Task: estimate the SOGGA result for the (010) surface of HfRh6Al5 in Cmmm (18.9 Å film).
Answer: work function 4.95 eV

Q: What does DFT-LDA give for CoScGe(10-10) surface in P-62m (22.0 Å thick film)?
A: The work function is 3.74 eV.